Computed values

formula	space group	case	functional	remark	result
tetragonal Rh1 Zn8	No. 139	-	r2SCAN	-	D(E) averaged from about 0.2 eV below to about 0.2 eV above EF 0.246 states/eV per atom
LaFe2C2	Fddd	-	r2SCAN	-	D(E) averaged from about 0.2 eV below to about 0.2 eV above EF 0.543 states/eV per atom
NiAs-type NbS(10-10) slab	No. 194	11.3 Å thick film	r2SCAN	-	D(E) averaged from about 0.2 eV below to about 0.2 eV above EF 0.582 states/eV per atom
Cu1 Pd3	-	thin film exposing the (0001) face, ≈9-Å-thick layer	SOGGA	-	D(E) averaged from about 0.2 eV below to about 0.2 eV above EF 1.254 states/eV per atom
Ta2NbWC3	R3m	(11-20) surface, 4.6 Å film	r2SCAN	-	D(E) averaged from about 0.2 eV below to about 0.2 eV above EF 0.402 states/eV per atom
monoclinic Mo1 W5(100) slab	No. 12	14.2 Å thick film	PBEsol	doubtful: this method may have relaxed the cell to another structure than the given one	D(E) averaged from about 0.2 eV below to about 0.2 eV above EF 0.805 states/eV per atom
NiAu2Zn3	-	(101) film, about 9 Å thick (on the ordered crystal's own axes)	r2SCAN	-	D(E) averaged from about 0.2 eV below to about 0.2 eV above EF 0.292 states/eV per atom
tetragonal Ga2 Ni1 V1(110) slab	No. 123	7.7 Å thick film	LDA	-	D(E) averaged from about 0.2 eV below to about 0.2 eV above EF 0.734 states/eV per atom
orthorhombic Pt2 W1(001) slab	No. 63	6.8 Å thick film	PBEsol	-	D(E) averaged from about 0.2 eV below to about 0.2 eV above EF 0.543 states/eV per atom
Co2PdAl3	P4/mmm	(110) surface, 5.9 Å film	HSE12s	-	D(E) averaged from about 0.2 eV below to about 0.2 eV above EF 0.267 states/eV per atom; spin polarisation near the Fermi level -5.75 %; highest spin moment of any atom 1.850 μB
tetragonal Cu1 Ga5 Ti4(110) slab	No. 83	17.5 Å thick film	r2SCAN+SOC	-	D(E) averaged from about 0.2 eV below to about 0.2 eV above EF 0.654 states/eV per atom
La2Ni2In	P4/mbm	-	r2SCAN	-	D(E) averaged from about 0.2 eV below to about 0.2 eV above EF 0.662 states/eV per atom
hexagonal Al3 Pd2 Sc3 Si1	No. 189	-	OFR2	-	D(E) averaged from about 0.2 eV below to about 0.2 eV above EF 0.387 states/eV per atom
orthorhombic Ba1 Ni1 Si1(001) slab	No. 64	15.0 Å thick film	BEEF-vdW	-	D(E) averaged from about 0.2 eV below to about 0.2 eV above EF 0.818 states/eV per atom
CaY3Zr2N6	C2/m	(100) surface, 14.2 Å film	PBEsol	-	D(E) averaged from about 0.2 eV below to about 0.2 eV above EF 0.114 states/eV per atom
orthorhombic Ag1 W5	No. 65	-	mBEEF	-	D(E) averaged from about 0.2 eV below to about 0.2 eV above EF 0.863 states/eV per atom